Computed values

crystal, theory, remark, result
Cu(111) on KBr(110) (rock salt structure), r²SCAN+rVV10, -, spacing 2.76 Å
trigonal SnS2 (0001) with a MoSi2-type TaNi2 (001) overlayer, r²SCAN+rVV10, -, shortest distance across 2.15 Å; interface dipole -0.72 eV
tetragonal AgInSe2 (103) with a cubic ScAs (100) overlayer, r²SCAN+rVV10, this method failed a lab check: work of separation, work of separation 0.65 J/m²
Ba in the Mo matrix (T = 650 K), r²SCAN, -, free energy of segregation to grain boundaries -2.363 eV; segregation energy at the deepest site -3.085 eV; volume added per dissolved atom 9.332 Å³